According to PBEsol ΔSCF on r2SCAN+rVV10 geometries, a C atom (in C6H18N3Zr; bonded to 3 H and N; one of 6 alike) of the adsorbed product of the step N-H* + Zr(NMe2)4 → N-Zr(NMe2)3* + HNMe2 on (111) face of TiN with NH filling all positions of the missing next nitrogen layer (1.08 nm⁻² coverage) (remark: not checked against measurements; an idealized termination; the product may have lower forms; the hole is probably overscreened in this small cell) has a core-level C 1s binding-energy shift (relative to C bonded to 3 H and N in gaseous Zr(NMe2)4, a mean over 8 such atoms, after adding the adsorbate-free surface's work function) of -2.28 eV. According to rev-vdW-DF2, atomic Cl on IrSi(011) (axes b < a < c, Si-terminated) already carrying 7.6 Cl per square nanometre (A = 1.57 nm²) (remark: the layer rearranges into a higher form than its reference, and a lower one may exist) has a shortest bond from adsorbate Cl to surface Si of 2.06 Å. At the r2SCAN+rVV10//rev-vdW-DF2 level, CH₃C(CH₃)NCH* dissociation to CH₃C(CH₃)N* + CH* on NiAl(100)-Al (remark: not checked against measurements) shows a reaction energy (each species adsorbed separately) of -1.07 eV. At the r2SCAN+rVV10//rev-vdW-DF2 level, the reaction 2 Ni(dmap)2(g) + 13 AlH(CH3)2(g) → Ni2Al3(s) + 4 Al(dmap)(CH3)2(g) + 6 Al(CH3)3(g) + 13/2 H2(g) (dmap: 1-dimethylamino-2-propoxide) (remark: this method missed its lab check, putting depositions too far uphill) shows an electronic reaction energy of -18.02 eV, a reaction free energy with each gas at 1 bar (200 °C) of -16.97 eV, a reaction free energy with each gas at 1 bar (300 °C) of -16.83 eV and a reaction free energy with each gas at 1 bar (400 °C) of -16.69 eV. At the r2SCAN on r2SCAN+rVV10 geometries level, a C atom (in C4H9O2Sb; bonded to 3 H and C; one of 2 alike) of the adsorbed product of the step O-Sb(OEt)2* + H → O-Sb(OEt)(OCHMe)* + H2 (earlier: Sb(OEt)3 binds at O-H and loses OEt as EtOH) on α-cristobalite SiO2(101) with 4.9 single silanols per nm² (coverage 0.61 per nm²) (remark: the product may have lower forms) shows a Bader charge of C (ground state) of 0.02 e and a range of the initial-state C 1s shifts over the like atoms (highest less lowest) of 0.16 eV. At the r2SCAN+rVV10 level, the band of the bend of SiH bonded to C and two Si (mixed with the antisymmetric Si-C stretch of C bonded to four Si; skeletal bend at C bonded to four Si; the lower in wavenumber of 2 such; one mode per cell) at the reacting site after the step SiH2Cl2(g) → SiHCl2* + H* (at the two atoms of one dimer (bare Si and bare C)) on clean Si(001)-(2×1) surface (simulation cell of 2.4 nm²) (remark: the product may have lower forms; less sure, as it couples to atoms that were held) shows a share of the named motion in the band of 38 %. At the optB88-vdW on rev-vdW-DF2 geometries level, an ordered monolayer of the amine C8H19N (R-NH2 → RNH2*, R = octyl) on bare tetragonal W2N(001), of the β-Mo2N type (5.46 molecules per nm², 1 per cell) (remark: not checked against measurements; the uncoated surface has a lower, rebuilt form) shows a reaction energy per molecule (from the uncoated surface and the gas, negative if favourable) of -2.15 eV. According to DFT-LDA, polar orthorhombic HfO₂ (space group 29) with cation-site Ca at 6.25% and compensating O vacancies on 3.12% of the O sublattice (Hf₃₀Ca₂O₆₂ SQS supercell, one configuration, matched to the polar phase's (001) plane at -2% biaxial strain, own lowest-energy orientation) (remark: not checked against measurements) has a theoretical band gap (counting any defect levels) of 3.59 eV. According to HSE06 + one-dimensional multiphonon theory, Ni_Si in sinoite (Si₂N₂O) (overall spin moment 3 μB when the defect charge is -1, 2 μB when it is -2) (remark: other routes probably dominate; such values missed their lab check badly, and real capture can be far faster) has a direct multiphonon capture cross-section at 300 K (hole capture at charge -2) of 3.6e-24 cm², a direct multiphonon capture cross-section at 150 K (hole capture at charge -2) of 1.5e-24 cm², a direct multiphonon capture cross-section at 450 K (hole capture at charge -2) of 1.9e-23 cm², a direct multiphonon capture coefficient at 300 K (hole capture at charge -2) of 2.7e-17 cm³/s and an activation energy of the capture cross-section near 300 K (hole capture at charge -2) of 0.07 eV. According to HSE06 on r2SCAN geometries, a Zn atom (bonded to 2 O and 1 H; to 3 O without the defect; 1.71 Å from the defect) at an O vacancy holding one H (charge +1; as H on metal; the missing O was bonded to 2 Ga and 1 Zn; nearest metals Ga at 1.8 Å, Zn at 2.0 Å, Ga at 2.8 Å, Ga at 3.5 Å and Ga at 3.6 Å) in a-Ga-Zn-O (cation ratio Ga:Zn = 1:1) (remark: such values missed their lab check; a learned potential made the glass) has a quadrupole coupling C_Q of ⁶⁷Zn of 44.1 MHz. According to RPBE on rescaled rev-vdW-DF2 geometries, the RuAl(110) slab with one Rh atom substituted at the Ru site 4.2 Å below its Al/Ru-terminated surface (remark: the same calculation in rev-vdW-DF2 missed its lab check on pure metals) has a substitution energy (Rh taken from solid Rh, Ru returned to solid Ru) of -0.97 eV. At the r2SCAN with semicore states level, an O atom (bonded to 3 Ga at 1.85 to 1.91 Å) in amorphous Ga-Zn oxide (Ga:Zn = 5:1) (defect-free, quenched sample 4) (remark: such values missed their lab check; a learned potential made the glass) shows a quadrupole coupling C_Q of ¹⁷O of 5.51 MHz. According to DD-r2SCAN, N_O-Ge_La in A-La₂O₃ (energetically preferred configuration in each charge state) (remark: not checked against measurements) has a lowest principal value of the elastic dipole (positive if it expands the crystal) (charge +2, Fermi level at the valence band top) of -11.1 eV, a middle principal value of the elastic dipole (positive if it expands the crystal) (charge +2, Fermi level at the valence band top) of -3.1 eV and a highest principal value of the elastic dipole (positive if it expands the crystal) (charge +2, Fermi level at the valence band top) of 4.4 eV. At the r²SCAN level, interstitial Sn diffusion in RhSi (Pnma, no. 62) (cell setting with b < a < c) shows a Bader charge of Sn (at the transition state) of 0.67 e, a magnetic moment of Sn (at the transition state) of 0 μB, a relaxation volume (at the transition state) of 30.0 Å³, a shortest Sn-Rh distance (at the transition state) of 2.47 Å and a shortest Sn-Si distance (at the transition state) of 2.51 Å. According to PBE0-D3(BJ)/SMD//B3LYP-D4 with no outer waters and a literature proton hydration energy, [Hf(H₃SiO₄)₂(OH)₂(H₂O)₂] = [Hf(H₃SiO₄)₂(OH)₃(H₂O)]⁻ + H⁺ in aqueous solution (ligand, in any protonation state: silicate) (remark: the same calculation in ωB97M-V/SMD missed its lab check; the method's mean absolute error on like measurements is 4.1 log units) has a pKa at 25 °C of 7.9. According to PBEsol ΔSCF on r2SCAN geometries, an O atom (bonded to 2 Hf at 2.11 to 2.33 Å, 1 Zr at 2.21 Å and 1 La at 2.36 Å; bonded to the added La; 4.1 Å into the orthorhombic Hf0.5Zr0.5O2 from the electrode's outer plane that the polarization points away from) at La on Zr's site (2.9 Å into the orthorhombic Hf0.5Zr0.5O2 from the electrode's outer plane that the polarization points away from) in a stack of TiN(111)/orthorhombic Hf₀.₅Zr₀.₅O₂/TiN(111) stack with 5.6 additional O atoms per nm² (remark: atoms' shifts narrowly missed their lab check; one small model of the interface; the oxide has a head-to-head domain wall; the shift's zero is unsure by a few tenths of an eV) has a core-level O 1s binding-energy shift (relative to the mean line 3 to 5.5 Å from the metal in the orthorhombic Hf0.5Zr0.5O2 without the defect) of -0.43 eV, an initial-state part of the O 1s shift (relative to the mean line 3 to 5.5 Å from the metal in the orthorhombic Hf0.5Zr0.5O2 without the defect) of -0.44 eV and a final-state (screening) part of the O 1s shift (relative to the mean line 3 to 5.5 Å from the metal in the orthorhombic Hf0.5Zr0.5O2 without the defect) of 0.01 eV. According to DD-PBE0 on HSE06 geometries, Ti_Al-Ga_Al in AlN (q = 0, S = 1/2, approximately C1 symmetry) has a net spin on all the Al atoms of 0.04 electrons, a net spin on all the Ga atoms of 0.01 electrons, a net spin on all the N atoms of 0.08 electrons and a net spin on all the Ti atoms of 0.87 electrons. According to r2SCAN on r2SCAN+rVV10 geometries, a surface O atom (bonded to H and 2 Zn; 1.9 Å below the adsorbate-free surface's top heavy atom) beside reacted hexafluoroacetylacetone (enol) (split into C5HF6O2 (on Zn) and H (on O)) on fluorinated wurtzite ZnO(10-10), with 11.9 F per nm² (coverage 0.75 per nm²) (remark: the surface is metastable, as it has a lower form; other products may be lower) has a Bader charge of O (ground state) of -1.27 e and a Bader charge of O (with the core hole, counting its charge) of -0.85 e. At the r2SCAN-D4/SMD//B3LYP-D4 with no outer waters level, the aqueous conversion of [VF(OH)3(H2O)]⁻ (trigonal bipyramidal, triplet) to [VF(OH)3]⁻ (tetrahedral, triplet) (balanced by liquid water) (remark: not checked against measurements) shows a standard Gibbs energy change at 25 °C of 24.3 kJ/mol. At the r2SCAN+rVV10 on rev-vdW-DF2 geometries level, an ordered monolayer of the alcohol C10H5F17O (R-OH → RO* + H*, R = 1H,1H,2H,2H-perfluorodecyl, H* on a surface anion) on bare (101) surface of anatase TiO₂ (remark: not checked against measurements; a small difference, which magnifies errors; at one density or more, protons moved, so the layer isn't quite the equation's product) shows a reaction energy per added molecule (on going from 2.07 to 2.58 per nm², negative if favourable) of -2.4 eV and a reaction energy per added molecule (on going from 2.58 to 3.45 per nm², negative if favourable) of -1.6 eV. At the HSE level, v_Si-C_Si in 3C-SiC (3C polytype, charge -1, spin 3/2, about Cs symmetry, nucleus: Si with 4 C at 1.87 to 1.91 Å, 1.89 Å from the atom with the most spin, mean of 2 alike) shows a net spin on the atom (in its Voronoi cell) of 0.008 electrons, a net s spin on the atom (in its PAW sphere) of -0.004 electrons, a net p spin on the atom (in its PAW sphere) of -0.008 electrons and a net d spin on the atom (in its PAW sphere) of 0.010 electrons. According to r2SCAN+rVV10, the reaction Y-O + HBr → Y-Br + H-O of one molecule with one Y-O bond in Y₂O₃ (amorphous) (at one 2.28 Å bond picked for a low transition state and for a low product, with the attacked Y bonded to 5 O, and the leaving O to 4 Y at angles of 92°, 92° and 132° to the bond) (remark: a learned potential made the glass; other bonds change too; the molecule falls apart with no barrier; the attacked bond doesn't fully break; includes a lasting rearrangement of the glass) has a zero-point correction to the reaction energy (from the free gas and the empty glass) of 0.16 eV. According to HSE06 on r2SCAN geometries, an O atom (bonded to 1 In and 4 Zn; 3.35 Å from the defect) at two interstitial H from a split H2 (charge 0; as one H on metal and a hydroxyl; the metals nearest to either H are Zn at 1.6 Å, Zn at 2.3 Å, Zn at 2.4 Å, Zn at 2.4 Å and Zn at 2.6 Å) in a-In-Zn-O (cation ratio In:Zn = 1:3) (remark: such values missed their lab check; a learned potential made the glass) has a quadrupole coupling C_Q of ¹⁷O of -0.76 MHz. At the r2SCAN ΔSCF on HSE06 geometries level, an O atom (bonded to 3 Hf at 2.03 to 2.11 Å; 2.5 Å from the defect's centre; 3.4 Å into the amorphous HfO2 from the interface) at interstitial O (charge -2; 2.8 Å into the amorphous HfO2 from the interface) in a stack of HfO₂ on SiO₂ (both amorphous) (remark: atoms' shifts narrowly missed their lab check; one small model of the interface; includes a wider rearrangement of the stack; atoms move off their sites) shows a core-level O 1s binding-energy shift (relative to the same atom without the defect) of -0.14 eV. According to LAK on r2SCAN geometries, Hf-doped rutile GeO₂ (P42/mnm) with 2.08% of the Ge sites substituted (7.5×10²⁰ cm⁻³) (periodically repeated neutral dopants, lattice constants fixed at the undoped r2SCAN values, no SOC) (remark: not checked against measurements) has a mean energy of the second-lowest Hf d level in the conduction band (above the valence band edge) of 5.89 eV, a bottom of the second-lowest Hf d level in the conduction band (above the valence band edge) of 5.82 eV, a top of the second-lowest Hf d level in the conduction band (above the valence band edge) of 6.13 eV, a filling of the second-lowest Hf d level in the conduction band of 0.0 % and a share on Hf of the second-lowest Hf d level in the conduction band of 35 %. According to PBEsol on HSE06 geometries, Cr_Al in α-Al₂O₃ (charge -1, spin 2, about C1 symmetry, nucleus: Cr with 6 O at 1.97 to 2.20 Å, part of the defect and with the most spin) (remark: transition-metal guests' couplings missed their lab check; the orbital term is left out, and may be large) has an isotropic ⁵³Cr hyperfine coupling a of 27.8 MHz and an axial ⁵³Cr hyperfine coupling b (A∥ = a + 2b) of 6.46 MHz. According to HSE06 + one-dimensional multiphonon theory, Ta on Hf's site next to interstitial H in monoclinic HfO2 (P21/c) (net spin 0 μB at charge +2 and 1 μB at charge +1, in a metastable form at charge +1) (remark: one charge is never the lowest (negative U); the pair isn't bound at some charges; from an extrapolated curve; near or past the s-wave limit, so it only shows fast capture; such values missed their lab check badly, and real capture can be far faster) has a direct multiphonon capture cross-section at 300 K (electron capture at charge +2) of 2.1e-13 cm², a direct multiphonon capture cross-section at 150 K (electron capture at charge +2) of 3.5e-13 cm², a direct multiphonon capture cross-section at 450 K (electron capture at charge +2) of 1.8e-13 cm², a direct multiphonon capture coefficient at 300 K (electron capture at charge +2) of 2e-06 cm³/s and an activation energy of the capture cross-section near 300 K (electron capture at charge +2) of -0.01 eV. According to ωB97M-V/SMD//B3LYP-D4 with no outer waters, [Pt(C₂H₈N₂)(OH)₄] in water (octahedral, singlet, ligand bound by 2 amine N; ligand, in any protonation state: ethylenediamine) has an intrinsic atomic orbital charge on Pt of 1.66 e, an intrinsic atomic orbital charge on the ethylenediamine ligand of 0.68 e, a mean intrinsic atomic orbital charge per hydroxide ligand of -0.58 e and an intrinsic atomic orbital charge on the most positive H of 0.376 e. According to r²SCAN, a free-standing 0.71 nm thick (110) film of Al3Zr (I4/mmm) (D023 structure, 5 atomic layers, both faces Al-terminated, 300 K, current along [1-10]) (remark: not checked against measurements) has a ballistic conductance per width of 3.85 G₀/nm, a ballistic conductance per cross-sectional area of 0.423 ×10¹⁵ S/m², a ratio to the bulk's ballistic conductance per area of 0.984 and a ratio to the bulk's conductivity (at the same constant relaxation time) of 0.528. According to r2SCAN+rVV10, the reaction Si-O + CH3OH → Si-OCH3 + H-O of one molecule with one Si-O bond in amorphous La2Si2O7 (at one 1.66 Å bond picked as typical, with the attacked Si bonded to 4 O, and the leaving O to 2 Si at an angle of 118° to the bond) (remark: barely checked against measurements; a learned potential made the glass; other bonds change too; probably about 0.2 eV too low, to judge by coupled cluster on molecules; the search is unsure in glasses with a metal) has a transition-state energy (relative to the free gas and the empty glass) of 2.50 eV. According to r²SCAN, a single interstitial B atom in a-Ti₃₅Al₁₅N₅₀ (relaxed from the largest voids, site-averaged) (remark: a learned potential made the glass) has a Bader charge of B (at the easiest hop's saddle) of 0.54 e, a Bader volume of B (at the easiest hop's saddle) of 8.4 Å³, a magnetic moment of B (at the easiest hop's saddle) of 0 μB and a distance from B to its nearest atom (at the easiest hop's saddle) of 1.52 Å. According to HSE, Oᵢ-Ga_In in bixbyite In₂O₃ (Ia3̄, no. 206) (charge +1, spin 1/2, on the In site with 6 O at a mean 2.19 Å, about C1 symmetry, nucleus: In with 5 O at 2.07 to 2.20 Å, 2.96 Å from the atom with the most spin) (remark: the isotropic part lacks core polarization) has an isotropic ¹¹⁵In hyperfine coupling a of -9.24 MHz and an axial ¹¹⁵In hyperfine coupling b (A∥ = a + 2b) of 2.63 MHz.